First-principles data

| Crystal | Space group | System | Functional | Result |
|---|---|---|---|---|
| WMo3Te8 | Pm | - | PBE | density of states within about 0.4 eV of the Fermi energy 0.354 states/eV per atom |
| cadmium metastannate | C2/m | (001) plane strained biaxially by -2% | MACE-MPA-0 (machine-learned potential) | strain energy E_s 4.732 meV/atom; average of the two in-plane principal stresses (tension taken as positive) -2.467 GPa |